Relaxed structures from a DFT study of these cases:
- a 2-atom Ag cluster on bare C54-TiSi2(001)
- a single Ag adatom on bare C54-TiSi2(001)
- a 3-atom Ag cluster on bare C54-TiSi2(001)

They can include metastable forms and reference structures, such as a clean host or a free molecule. Learned potentials proposed many of the starting structures, and made any amorphous part.

A slab (AgSi64Ti32), relaxed in r2SCAN+rVV10 with the first 48 atoms held:
97
Lattice="12.5473 0 0 -1.763 12.492 0 0 0 25" pbc="T T F"
Si 4.962 0.254 2
Ti 2.242 0.781 2
Si 12.07 1.307 2
Si 9.447 1.816 2
Ti 6.727 2.342 2
Si 4.008 2.869 2
Si 1.384 3.377 2
Ti 11.212 3.904 2
Si 8.493 4.43 2
Si 5.869 4.938 2
Ti 3.15 5.465 2
Si 0.43 5.992 2
Si 10.354 6.5 2
Ti 7.634 7.027 2
Si 4.915 7.553 2
Si 2.292 8.062 2
Ti -0.428 8.588 2
Si 9.4 9.115 2
Si 6.776 9.623 2
Ti 4.057 10.15 2
Si 1.338 10.676 2
Si -1.286 11.184 2
Ti 8.542 11.711 2
Si 5.822 12.238 2
Ti 0 0 4.127
Si 9.828 0.527 4.127
Si 7.204 1.035 4.127
Ti 4.485 1.562 4.127
Si 1.765 2.088 4.127
Si 11.689 2.596 4.127
Ti 8.97 3.123 4.127
Si 6.25 3.65 4.127
Si 3.627 4.158 4.127
Ti 0.907 4.684 4.127
Si 10.735 5.211 4.127
Si 8.111 5.719 4.127
Ti 5.392 6.246 4.127
Si 2.673 6.773 4.127
Si 0.049 7.281 4.127
Ti 9.877 7.807 4.127
Si 7.158 8.334 4.127
Si 4.534 8.842 4.127
Ti 1.814 9.369 4.127
Si -0.905 9.896 4.127
Si 9.019 10.404 4.127
Ti 6.299 10.93 4.127
Si 3.58 11.457 4.127
Si 0.956 11.965 4.127
Si 5.421 2.588 6.24
Ti 2.709 3.121 6.239
Si 0.068 3.562 6.234
Si 4.472 5.205 6.237
Si 6.294 7.297 6.25
Si 10.813 8.875 6.249
Ti 8.069 9.375 6.226
Ti 0.02 10.951 6.232
Si 3.555 0.576 6.278
Si 0.963 0.978 6.261
Ti 10.761 1.552 6.283
Si 8.067 2.044 6.29
Si 9.935 4.143 6.317
Ti 7.232 4.673 6.34
Si 1.852 5.67 6.34
Si 8.948 6.835 6.317
Ti 3.553 7.831 6.336
Si 0.845 8.388 6.349
Si 5.335 9.899 6.26
Si 2.722 10.461 6.279
Si 9.805 11.505 6.258
Si 7.23 11.926 6.278
Ti 4.519 12.484 6.29
Ti -0.875 6.266 6.417
Ti 5.108 3.949 8.35
Si 11.783 4.333 8.295
Si 6.674 6.166 8.347
Si 4.122 6.301 8.348
Si 11.303 0.233 8.406
Ti 8.332 0.572 8.414
Si 5.798 1.454 8.353
Ti 0.701 2.252 8.386
Si 7.823 3.158 8.42
Ti 9.356 5.477 8.433
Ti 1.514 7.073 8.425
Si 10.773 7.795 8.415
Ti 5.709 8.552 8.39
Si 2.947 9.365 8.431
Ti 10.205 10.208 8.379
Si 7.534 10.573 8.38
Si 4.906 11.019 8.39
Ti 2.207 11.846 8.397
Si -0.526 12.116 8.433
Si 3.347 2.049 8.459
Si 2.352 4.347 8.491
Si 8.357 8.198 8.486
Si 0.347 9.772 8.483
Ag 10.236 2.532 8.995
Si -0.69 6.227 9.601

A slab (AgSi64Ti32), relaxed in RPBE with the first 48 atoms held:
97
Lattice="12.5473 0 0 -1.763 12.492 0 0 0 25" pbc="T T F"
Si 4.962 0.254 2
Ti 2.242 0.781 2
Si 12.07 1.307 2
Si 9.447 1.816 2
Ti 6.727 2.342 2
Si 4.008 2.869 2
Si 1.384 3.377 2
Ti 11.212 3.904 2
Si 8.493 4.43 2
Si 5.869 4.938 2
Ti 3.15 5.465 2
Si 0.43 5.992 2
Si 10.354 6.5 2
Ti 7.634 7.027 2
Si 4.915 7.553 2
Si 2.292 8.062 2
Ti -0.428 8.588 2
Si 9.4 9.115 2
Si 6.776 9.623 2
Ti 4.057 10.15 2
Si 1.338 10.676 2
Si -1.286 11.184 2
Ti 8.542 11.711 2
Si 5.822 12.238 2
Ti 0 0 4.127
Si 9.828 0.527 4.127
Si 7.204 1.035 4.127
Ti 4.485 1.562 4.127
Si 1.765 2.088 4.127
Si 11.689 2.596 4.127
Ti 8.97 3.123 4.127
Si 6.25 3.65 4.127
Si 3.627 4.158 4.127
Ti 0.907 4.684 4.127
Si 10.735 5.211 4.127
Si 8.111 5.719 4.127
Ti 5.392 6.246 4.127
Si 2.673 6.773 4.127
Si 0.049 7.281 4.127
Ti 9.877 7.807 4.127
Si 7.158 8.334 4.127
Si 4.534 8.842 4.127
Ti 1.814 9.369 4.127
Si -0.905 9.896 4.127
Si 9.019 10.404 4.127
Ti 6.299 10.93 4.127
Si 3.58 11.457 4.127
Si 0.956 11.965 4.127
Ti 6.281 0 6.298
Si 3.56 0.543 6.312
Si 0.967 0.971 6.274
Ti 10.758 1.559 6.328
Si 8.062 2.053 6.313
Si 5.452 2.572 6.309
Ti 2.727 3.11 6.274
Si -0.015 3.582 6.329
Si 4.477 5.219 6.295
Si 1.867 5.667 6.348
Si 8.955 6.814 6.344
Si 6.3 7.312 6.29
Ti 3.569 7.823 6.342
Si 10.79 8.866 6.274
Ti 8.074 9.377 6.27
Si 5.333 9.92 6.314
Si 2.737 10.437 6.316
Ti 0.033 10.922 6.265
Si 9.821 11.496 6.298
Si 7.229 11.941 6.31
Si 9.94 4.134 6.364
Ti 7.207 4.685 6.368
Ti -0.845 6.222 6.448
Si 0.861 8.375 6.371
Ti 0.763 2.188 8.446
Ti 5.125 3.958 8.445
Si 6.7 6.204 8.429
Si 4.091 6.387 8.435
Ti 10.211 10.174 8.445
Si 7.54 10.602 8.442
Si 11.322 0.242 8.461
Ti 8.47 0.652 8.485
Si 5.867 1.355 8.474
Si 3.4 1.993 8.507
Si 7.965 3.21 8.457
Si 2.432 4.354 8.521
Ti 9.351 5.494 8.503
Ti 1.322 6.986 8.518
Si 11.148 7.83 8.476
Si 8.492 8.132 8.5
Ti 5.742 8.602 8.483
Si 2.986 9.252 8.476
Si 0.386 9.72 8.544
Si 4.906 11.153 8.479
Ti 2.203 11.794 8.476
Si -0.522 12.057 8.506
Si -0.069 4.562 8.572
Ag 10.483 2.753 9.081
Si 11.567 6.139 9.986

A slab (AgSi64Ti32), relaxed in PBEsol with the first 48 atoms held:
97
Lattice="12.5473 0 0 -1.763 12.492 0 0 0 25" pbc="T T F"
Si 4.962 0.254 2
Ti 2.242 0.781 2
Si 12.07 1.307 2
Si 9.447 1.816 2
Ti 6.727 2.342 2
Si 4.008 2.869 2
Si 1.384 3.377 2
Ti 11.212 3.904 2
Si 8.493 4.43 2
Si 5.869 4.938 2
Ti 3.15 5.465 2
Si 0.43 5.992 2
Si 10.354 6.5 2
Ti 7.634 7.027 2
Si 4.915 7.553 2
Si 2.292 8.062 2
Ti -0.428 8.588 2
Si 9.4 9.115 2
Si 6.776 9.623 2
Ti 4.057 10.15 2
Si 1.338 10.676 2
Si -1.286 11.184 2
Ti 8.542 11.711 2
Si 5.822 12.238 2
Ti 0 0 4.127
Si 9.828 0.527 4.127
Si 7.204 1.035 4.127
Ti 4.485 1.562 4.127
Si 1.765 2.088 4.127
Si 11.689 2.596 4.127
Ti 8.97 3.123 4.127
Si 6.25 3.65 4.127
Si 3.627 4.158 4.127
Ti 0.907 4.684 4.127
Si 10.735 5.211 4.127
Si 8.111 5.719 4.127
Ti 5.392 6.246 4.127
Si 2.673 6.773 4.127
Si 0.049 7.281 4.127
Ti 9.877 7.807 4.127
Si 7.158 8.334 4.127
Si 4.534 8.842 4.127
Ti 1.814 9.369 4.127
Si -0.905 9.896 4.127
Si 9.019 10.404 4.127
Ti 6.299 10.93 4.127
Si 3.58 11.457 4.127
Si 0.956 11.965 4.127
Si 0.958 0.981 6.242
Ti 2.717 3.105 6.249
Si 4.479 5.207 6.247
Si 10.783 8.894 6.228
Ti 8.075 9.377 6.234
Ti 0.034 10.935 6.225
Si 9.831 11.507 6.25
Si 3.578 0.521 6.269
Ti 10.758 1.562 6.271
Si 8.064 2.068 6.278
Si 5.413 2.589 6.25
Si 0.022 3.593 6.25
Si 9.923 4.13 6.329
Ti 7.198 4.678 6.318
Si 1.834 5.689 6.3
Si 8.961 6.809 6.304
Si 6.299 7.291 6.254
Ti 3.574 7.816 6.304
Si 0.867 8.376 6.334
Si 5.362 9.891 6.261
Si 2.735 10.427 6.267
Si 7.219 11.945 6.265
Ti 4.525 12.482 6.289
Ti -0.871 6.254 6.411
Si 6.696 6.122 8.347
Si 4.075 6.365 8.349
Si 11.281 0.255 8.376
Ti 8.409 0.658 8.389
Si 5.833 1.436 8.361
Si 3.32 1.848 8.363
Ti 0.681 2.254 8.351
Si 7.903 3.262 8.391
Ti 5.015 3.926 8.363
Si 2.287 4.398 8.401
Si -0.344 4.538 8.431
Ti 9.458 5.512 8.429
Ti 1.357 7.006 8.429
Si 11.023 7.854 8.391
Si 8.493 8.14 8.42
Ti 5.792 8.565 8.391
Si 3.013 9.235 8.383
Ti 10.239 10.224 8.359
Si 7.568 10.639 8.358
Si 4.964 11.051 8.38
Ti 2.266 11.749 8.402
Si -0.473 12.156 8.377
Si 0.379 9.743 8.451
Ag 10.377 2.72 8.858
Si -0.804 6.28 9.843

A slab (Ag2Si64Ti32), relaxed in r2SCAN+rVV10 with the first 48 atoms held:
98
Lattice="12.5473 0 0 -1.763 12.492 0 0 0 25" pbc="T T F"
Si 4.962 0.254 2
Ti 2.242 0.781 2
Si 12.07 1.307 2
Si 9.447 1.816 2
Ti 6.727 2.342 2
Si 4.008 2.869 2
Si 1.384 3.377 2
Ti 11.212 3.904 2
Si 8.493 4.43 2
Si 5.869 4.938 2
Ti 3.15 5.465 2
Si 0.43 5.992 2
Si 10.354 6.5 2
Ti 7.634 7.027 2
Si 4.915 7.553 2
Si 2.292 8.062 2
Ti -0.428 8.588 2
Si 9.4 9.115 2
Si 6.776 9.623 2
Ti 4.057 10.15 2
Si 1.338 10.676 2
Si -1.286 11.184 2
Ti 8.542 11.711 2
Si 5.822 12.238 2
Ti 0 0 4.127
Si 9.828 0.527 4.127
Si 7.204 1.035 4.127
Ti 4.485 1.562 4.127
Si 1.765 2.088 4.127
Si 11.689 2.596 4.127
Ti 8.97 3.123 4.127
Si 6.25 3.65 4.127
Si 3.627 4.158 4.127
Ti 0.907 4.684 4.127
Si 10.735 5.211 4.127
Si 8.111 5.719 4.127
Ti 5.392 6.246 4.127
Si 2.673 6.773 4.127
Si 0.049 7.281 4.127
Ti 9.877 7.807 4.127
Si 7.158 8.334 4.127
Si 4.534 8.842 4.127
Ti 1.814 9.369 4.127
Si -0.905 9.896 4.127
Si 9.019 10.404 4.127
Ti 6.299 10.93 4.127
Si 3.58 11.457 4.127
Si 0.956 11.965 4.127
Si 5.419 2.597 6.23
Ti 2.714 3.13 6.239
Si 0.122 3.536 6.199
Si 4.472 5.205 6.225
Si 6.292 7.287 6.244
Ti 8.071 9.375 6.248
Ti 0.017 10.942 6.241
Si 3.56 0.578 6.285
Si 0.979 0.976 6.259
Ti 10.778 1.557 6.321
Si 8.072 2.039 6.295
Si 9.85 4.195 6.256
Ti 7.221 4.673 6.338
Si 8.937 6.841 6.304
Ti 3.544 7.826 6.32
Si 0.841 8.377 6.324
Si 10.811 8.855 6.252
Si 5.326 9.885 6.254
Si 2.712 10.461 6.281
Si 9.777 11.49 6.255
Si 7.248 11.921 6.318
Ti 4.519 12.479 6.29
Si 1.843 5.67 6.357
Ti -0.874 6.253 6.404
Si 11.457 4.043 8.114
Si 5.784 1.492 8.345
Ti 5.098 3.95 8.342
Si 6.629 6.147 8.338
Si 4.064 6.271 8.331
Si 11.646 0.286 8.412
Ti 8.215 0.547 8.409
Si 3.353 2.038 8.443
Ti 0.725 2.267 8.378
Si 7.836 3.15 8.433
Ti 9.307 5.487 8.424
Ti 1.494 7.091 8.424
Si 10.818 7.762 8.425
Ti 5.633 8.502 8.378
Si 2.959 9.354 8.425
Ti 10.199 10.18 8.351
Si 4.88 10.972 8.397
Ti 2.227 11.848 8.408
Si 2.37 4.356 8.527
Si 8.35 8.108 8.463
Si 0.382 9.708 8.472
Si 7.401 10.389 8.512
Si -0.383 12.027 8.534
Ag 10.157 2.298 9.315
Si -0.674 5.983 9.359
Ag 8.328 12.053 10.173

A slab (Ag2Si64Ti32), relaxed in RPBE with the first 48 atoms held:
98
Lattice="12.5473 0 0 -1.763 12.492 0 0 0 25" pbc="T T F"
Si 4.962 0.254 2
Ti 2.242 0.781 2
Si 12.07 1.307 2
Si 9.447 1.816 2
Ti 6.727 2.342 2
Si 4.008 2.869 2
Si 1.384 3.377 2
Ti 11.212 3.904 2
Si 8.493 4.43 2
Si 5.869 4.938 2
Ti 3.15 5.465 2
Si 0.43 5.992 2
Si 10.354 6.5 2
Ti 7.634 7.027 2
Si 4.915 7.553 2
Si 2.292 8.062 2
Ti -0.428 8.588 2
Si 9.4 9.115 2
Si 6.776 9.623 2
Ti 4.057 10.15 2
Si 1.338 10.676 2
Si -1.286 11.184 2
Ti 8.542 11.711 2
Si 5.822 12.238 2
Ti 0 0 4.127
Si 9.828 0.527 4.127
Si 7.204 1.035 4.127
Ti 4.485 1.562 4.127
Si 1.765 2.088 4.127
Si 11.689 2.596 4.127
Ti 8.97 3.123 4.127
Si 6.25 3.65 4.127
Si 3.627 4.158 4.127
Ti 0.907 4.684 4.127
Si 10.735 5.211 4.127
Si 8.111 5.719 4.127
Ti 5.392 6.246 4.127
Si 2.673 6.773 4.127
Si 0.049 7.281 4.127
Ti 9.877 7.807 4.127
Si 7.158 8.334 4.127
Si 4.534 8.842 4.127
Ti 1.814 9.369 4.127
Si -0.905 9.896 4.127
Si 9.019 10.404 4.127
Ti 6.299 10.93 4.127
Si 3.58 11.457 4.127
Si 0.956 11.965 4.127
Si 0.118 3.547 6.241
Si 3.559 0.561 6.319
Si 0.965 0.969 6.301
Si 8.067 2.051 6.335
Si 5.434 2.58 6.283
Ti 2.717 3.125 6.279
Si 9.835 4.196 6.301
Si 4.463 5.21 6.276
Si 8.941 6.836 6.341
Si 6.294 7.291 6.296
Si 10.806 8.857 6.282
Ti 8.068 9.378 6.276
Si 5.33 9.902 6.305
Si 2.725 10.45 6.319
Ti 0.023 10.938 6.27
Si 9.794 11.491 6.285
Si 7.244 11.93 6.333
Ti 4.521 12.482 6.307
Ti 10.758 1.563 6.375
Ti 7.206 4.676 6.368
Si 1.84 5.674 6.391
Ti -0.865 6.242 6.441
Ti 3.558 7.825 6.35
Si 0.85 8.372 6.364
Si 11.463 4.066 8.18
Si 5.801 1.416 8.421
Ti 5.067 3.926 8.428
Si 6.634 6.136 8.432
Si 4.068 6.302 8.412
Ti 10.211 10.181 8.433
Si 11.408 0.249 8.488
Ti 8.347 0.588 8.493
Si 3.314 1.987 8.486
Ti 0.669 2.233 8.467
Si 7.837 3.191 8.491
Ti 9.309 5.511 8.516
Ti 1.466 7.086 8.514
Si 10.928 7.769 8.483
Si 8.398 8.138 8.521
Ti 5.688 8.547 8.464
Si 2.99 9.323 8.49
Si 0.381 9.719 8.532
Si 7.511 10.503 8.544
Si 4.887 11.063 8.469
Ti 2.208 11.824 8.491
Si -0.466 12.093 8.517
Si 2.269 4.371 8.565
Si -0.687 5.966 9.541
Ag 10.138 2.442 9.587
Ag 8.244 12.212 10.591

A slab (Ag2Si64Ti32), relaxed in PBEsol with the first 48 atoms held:
98
Lattice="12.5473 0 0 -1.763 12.492 0 0 0 25" pbc="T T F"
Si 4.962 0.254 2
Ti 2.242 0.781 2
Si 12.07 1.307 2
Si 9.447 1.816 2
Ti 6.727 2.342 2
Si 4.008 2.869 2
Si 1.384 3.377 2
Ti 11.212 3.904 2
Si 8.493 4.43 2
Si 5.869 4.938 2
Ti 3.15 5.465 2
Si 0.43 5.992 2
Si 10.354 6.5 2
Ti 7.634 7.027 2
Si 4.915 7.553 2
Si 2.292 8.062 2
Ti -0.428 8.588 2
Si 9.4 9.115 2
Si 6.776 9.623 2
Ti 4.057 10.15 2
Si 1.338 10.676 2
Si -1.286 11.184 2
Ti 8.542 11.711 2
Si 5.822 12.238 2
Ti 0 0 4.127
Si 9.828 0.527 4.127
Si 7.204 1.035 4.127
Ti 4.485 1.562 4.127
Si 1.765 2.088 4.127
Si 11.689 2.596 4.127
Ti 8.97 3.123 4.127
Si 6.25 3.65 4.127
Si 3.627 4.158 4.127
Ti 0.907 4.684 4.127
Si 10.735 5.211 4.127
Si 8.111 5.719 4.127
Ti 5.392 6.246 4.127
Si 2.673 6.773 4.127
Si 0.049 7.281 4.127
Ti 9.877 7.807 4.127
Si 7.158 8.334 4.127
Si 4.534 8.842 4.127
Ti 1.814 9.369 4.127
Si -0.905 9.896 4.127
Si 9.019 10.404 4.127
Ti 6.299 10.93 4.127
Si 3.58 11.457 4.127
Si 0.956 11.965 4.127
Si 5.411 2.587 6.234
Si 0.148 3.563 6.183
Si 9.801 4.21 6.245
Si 4.471 5.207 6.234
Si 10.796 8.867 6.242
Ti 8.081 9.371 6.248
Ti 0.025 10.934 6.229
Si 3.599 0.507 6.253
Si 0.971 0.958 6.257
Ti 10.783 1.572 6.333
Si 8.073 2.049 6.295
Ti 2.713 3.128 6.3
Ti 7.196 4.666 6.324
Si 1.816 5.74 6.301
Si 8.939 6.829 6.293
Si 6.305 7.266 6.255
Ti 3.569 7.813 6.293
Si 0.849 8.375 6.295
Si 5.36 9.863 6.254
Si 2.726 10.422 6.265
Si 9.796 11.491 6.252
Si 7.249 11.924 6.318
Ti 4.537 12.464 6.287
Ti 11.662 6.253 6.392
Si 11.407 3.994 8.059
Si 5.793 1.458 8.348
Si 3.33 1.742 8.322
Ti 0.721 2.288 8.345
Ti 4.942 3.894 8.339
Si 4.002 6.292 8.328
Ti 10.225 10.195 8.349
Si 11.634 0.294 8.417
Ti 8.22 0.576 8.399
Si 7.832 3.228 8.425
Si 2.042 4.57 8.439
Ti 9.356 5.529 8.424
Si 6.598 6.051 8.35
Ti 1.433 7.14 8.416
Si 10.944 7.789 8.412
Si 8.41 8.085 8.433
Ti 5.702 8.483 8.377
Si 3.061 9.256 8.369
Si 0.404 9.729 8.44
Si 4.917 10.968 8.383
Ti 2.295 11.741 8.411
Si 7.435 10.426 8.484
Si -0.327 12.107 8.457
Ag 10.136 2.299 9.298
Si -0.617 5.926 9.295
Ag 8.307 12.077 10.162

A slab (Ag3Si64Ti32), relaxed in r2SCAN+rVV10 with the first 48 atoms held:
99
Lattice="12.5473 0 0 -1.763 12.492 0 0 0 25" pbc="T T F"
Si 4.962 0.254 2
Ti 2.242 0.781 2
Si 12.07 1.307 2
Si 9.447 1.816 2
Ti 6.727 2.342 2
Si 4.008 2.869 2
Si 1.384 3.377 2
Ti 11.212 3.904 2
Si 8.493 4.43 2
Si 5.869 4.938 2
Ti 3.15 5.465 2
Si 0.43 5.992 2
Si 10.354 6.5 2
Ti 7.634 7.027 2
Si 4.915 7.553 2
Si 2.292 8.062 2
Ti -0.428 8.588 2
Si 9.4 9.115 2
Si 6.776 9.623 2
Ti 4.057 10.15 2
Si 1.338 10.676 2
Si -1.286 11.184 2
Ti 8.542 11.711 2
Si 5.822 12.238 2
Ti 0 0 4.127
Si 9.828 0.527 4.127
Si 7.204 1.035 4.127
Ti 4.485 1.562 4.127
Si 1.765 2.088 4.127
Si 11.689 2.596 4.127
Ti 8.97 3.123 4.127
Si 6.25 3.65 4.127
Si 3.627 4.158 4.127
Ti 0.907 4.684 4.127
Si 10.735 5.211 4.127
Si 8.111 5.719 4.127
Ti 5.392 6.246 4.127
Si 2.673 6.773 4.127
Si 0.049 7.281 4.127
Ti 9.877 7.807 4.127
Si 7.158 8.334 4.127
Si 4.534 8.842 4.127
Ti 1.814 9.369 4.127
Si -0.905 9.896 4.127
Si 9.019 10.404 4.127
Ti 6.299 10.93 4.127
Si 3.58 11.457 4.127
Si 0.956 11.965 4.127
Si 3.719 0.407 6.197
Si 0.852 1.085 6.243
Si 8.047 2.092 6.242
Si 1.839 5.748 6.242
Ti 11.645 6.249 6.225
Ti 3.6 7.816 6.237
Si 7.249 11.938 6.237
Si -0.037 3.723 6.301
Si 9.866 4.183 6.25
Ti 7.131 4.704 6.328
Si 4.426 5.254 6.347
Si 8.912 6.78 6.259
Si 6.301 7.331 6.276
Si 0.839 8.373 6.258
Si 10.82 8.802 6.28
Ti 8.101 9.354 6.282
Si 5.371 9.931 6.274
Si 2.785 10.338 6.258
Ti 0.034 10.932 6.33
Si 9.893 11.397 6.3
Ti 4.539 12.485 6.259
Ti 10.786 1.546 6.357
Si 5.417 2.549 6.36
Ti 2.706 3.129 6.398
Si 2.472 0.988 8.033
Ti 8.706 0.813 8.332
Ti 0.3 2.371 8.421
Si 10.21 3.06 8.361
Si 7.693 3.198 8.365
Ti 5.037 3.936 8.439
Si 1.844 4.659 8.402
Ti 9.273 5.442 8.39
Si 6.538 6.212 8.417
Ti 1.246 7.069 8.377
Si 11.114 7.43 8.387
Si 8.464 7.921 8.389
Ti 5.785 8.695 8.408
Si 3.066 8.988 8.442
Si 0.573 9.578 8.445
Ti 10.17 9.919 8.428
Si 7.65 10.804 8.358
Si 5.187 11.319 8.421
Ti 2.471 11.587 8.39
Si 9.647 12.477 8.45
Si 6.093 1.234 8.505
Si -0.607 5.064 8.478
Si 3.948 6.624 8.483
Ag -0.555 11.808 9.312
Si 2.759 2.892 9.436
Ag 4.344 1.145 10.26
Ag 1.589 11.145 10.92

A slab (Ag3Si64Ti32), relaxed in RPBE with the first 48 atoms held:
99
Lattice="12.5473 0 0 -1.763 12.492 0 0 0 25" pbc="T T F"
Si 4.962 0.254 2
Ti 2.242 0.781 2
Si 12.07 1.307 2
Si 9.447 1.816 2
Ti 6.727 2.342 2
Si 4.008 2.869 2
Si 1.384 3.377 2
Ti 11.212 3.904 2
Si 8.493 4.43 2
Si 5.869 4.938 2
Ti 3.15 5.465 2
Si 0.43 5.992 2
Si 10.354 6.5 2
Ti 7.634 7.027 2
Si 4.915 7.553 2
Si 2.292 8.062 2
Ti -0.428 8.588 2
Si 9.4 9.115 2
Si 6.776 9.623 2
Ti 4.057 10.15 2
Si 1.338 10.676 2
Si -1.286 11.184 2
Ti 8.542 11.711 2
Si 5.822 12.238 2
Ti 0 0 4.127
Si 9.828 0.527 4.127
Si 7.204 1.035 4.127
Ti 4.485 1.562 4.127
Si 1.765 2.088 4.127
Si 11.689 2.596 4.127
Ti 8.97 3.123 4.127
Si 6.25 3.65 4.127
Si 3.627 4.158 4.127
Ti 0.907 4.684 4.127
Si 10.735 5.211 4.127
Si 8.111 5.719 4.127
Ti 5.392 6.246 4.127
Si 2.673 6.773 4.127
Si 0.049 7.281 4.127
Ti 9.877 7.807 4.127
Si 7.158 8.334 4.127
Si 4.534 8.842 4.127
Ti 1.814 9.369 4.127
Si -0.905 9.896 4.127
Si 9.019 10.404 4.127
Ti 6.299 10.93 4.127
Si 3.58 11.457 4.127
Si 0.956 11.965 4.127
Si 3.709 0.418 6.242
Si 0.85 1.077 6.296
Si 8.038 2.101 6.288
Si -0.03 3.716 6.339
Si 9.879 4.178 6.297
Ti 7.143 4.698 6.334
Si 1.827 5.748 6.27
Ti 11.647 6.25 6.26
Si 8.917 6.778 6.306
Si 6.315 7.307 6.318
Ti 3.604 7.812 6.275
Si 0.846 8.374 6.291
Si 10.811 8.81 6.314
Ti 8.101 9.354 6.307
Si 5.374 9.917 6.314
Si 2.78 10.349 6.31
Si 9.881 11.411 6.337
Si 7.255 11.934 6.282
Ti 4.54 12.481 6.295
Ti 10.775 1.548 6.384
Si 5.407 2.558 6.393
Ti 2.713 3.119 6.422
Si 4.437 5.244 6.374
Ti 0.022 10.945 6.369
Si 2.48 1.01 8.114
Ti 8.681 0.805 8.414
Si 10.206 3.038 8.44
Si 7.671 3.252 8.439
Ti 1.277 7.066 8.439
Si 11.149 7.454 8.447
Si 7.646 10.766 8.432
Si 11.441 0.026 8.508
Si 6.055 1.246 8.54
Ti 0.303 2.398 8.521
Ti 4.983 3.917 8.535
Si 2.058 4.679 8.467
Si -0.523 5.051 8.519
Ti 9.315 5.457 8.48
Si 6.581 6.132 8.482
Si 3.994 6.599 8.527
Si 8.459 7.957 8.461
Ti 5.799 8.661 8.487
Si 3.079 9.019 8.481
Si 0.511 9.558 8.487
Ti 10.192 9.946 8.499
Si 5.147 11.268 8.47
Ti 2.441 11.597 8.51
Ag -0.519 11.828 9.522
Si 2.684 2.853 9.675
Ag 4.443 1.217 10.463
Ag 1.695 11.193 11.219

A slab (Ag3Si64Ti32), relaxed in PBEsol with the first 48 atoms held:
99
Lattice="12.5473 0 0 -1.763 12.492 0 0 0 25" pbc="T T F"
Si 4.962 0.254 2
Ti 2.242 0.781 2
Si 12.07 1.307 2
Si 9.447 1.816 2
Ti 6.727 2.342 2
Si 4.008 2.869 2
Si 1.384 3.377 2
Ti 11.212 3.904 2
Si 8.493 4.43 2
Si 5.869 4.938 2
Ti 3.15 5.465 2
Si 0.43 5.992 2
Si 10.354 6.5 2
Ti 7.634 7.027 2
Si 4.915 7.553 2
Si 2.292 8.062 2
Ti -0.428 8.588 2
Si 9.4 9.115 2
Si 6.776 9.623 2
Ti 4.057 10.15 2
Si 1.338 10.676 2
Si -1.286 11.184 2
Ti 8.542 11.711 2
Si 5.822 12.238 2
Ti 0 0 4.127
Si 9.828 0.527 4.127
Si 7.204 1.035 4.127
Ti 4.485 1.562 4.127
Si 1.765 2.088 4.127
Si 11.689 2.596 4.127
Ti 8.97 3.123 4.127
Si 6.25 3.65 4.127
Si 3.627 4.158 4.127
Ti 0.907 4.684 4.127
Si 10.735 5.211 4.127
Si 8.111 5.719 4.127
Ti 5.392 6.246 4.127
Si 2.673 6.773 4.127
Si 0.049 7.281 4.127
Ti 9.877 7.807 4.127
Si 7.158 8.334 4.127
Si 4.534 8.842 4.127
Ti 1.814 9.369 4.127
Si -0.905 9.896 4.127
Si 9.019 10.404 4.127
Ti 6.299 10.93 4.127
Si 3.58 11.457 4.127
Si 0.956 11.965 4.127
Si 3.726 0.419 6.191
Si 0.836 1.079 6.249
Si 8.053 2.094 6.244
Si 9.868 4.179 6.25
Si 1.814 5.761 6.228
Ti 11.648 6.253 6.227
Ti 3.606 7.811 6.236
Si 2.775 10.339 6.249
Si 7.234 11.944 6.237
Ti 10.774 1.548 6.347
Si 5.398 2.564 6.345
Si -0.024 3.717 6.293
Ti 7.146 4.696 6.3
Si 4.446 5.242 6.326
Si 8.934 6.767 6.254
Si 6.304 7.308 6.27
Si 0.851 8.38 6.255
Si 10.809 8.814 6.273
Ti 8.101 9.349 6.283
Si 5.39 9.908 6.269
Ti 0.028 10.94 6.328
Si 9.885 11.406 6.29
Ti 4.541 12.479 6.26
Ti 2.709 3.125 6.393
Si 2.493 1.022 8.034
Ti 8.654 0.803 8.333
Si 11.421 0.041 8.418
Ti 0.327 2.399 8.422
Si 10.211 3.03 8.355
Si 7.666 3.242 8.356
Ti 4.979 3.921 8.443
Si 2.033 4.703 8.392
Si -0.517 5.035 8.433
Ti 9.329 5.446 8.388
Si 6.585 6.13 8.392
Si 3.986 6.596 8.445
Ti 1.276 7.082 8.361
Si 11.149 7.477 8.369
Si 8.483 7.911 8.37
Ti 5.815 8.645 8.4
Si 3.093 9.039 8.399
Si 0.536 9.581 8.443
Ti 10.159 9.948 8.41
Si 7.629 10.796 8.35
Si 5.13 11.232 8.381
Ti 2.444 11.603 8.37
Si 6.041 1.258 8.454
Ag -0.563 11.836 9.244
Si 2.715 2.879 9.519
Ag 4.332 1.146 10.222
Ag 1.568 11.135 10.846
